Compound & Space group & Theory & Remark & Top optical phonon [cm-1] \\
\hline
Co$_3$Pd$_2$ & C2/m & SevenNet-0 (machine-learned potential) & without LO-TO splitting & 219 \\
FeNiSi$_4$ & R$\bar{3}$m & PET-OMat-S (machine-learned potential) & without LO-TO splitting & 351 \\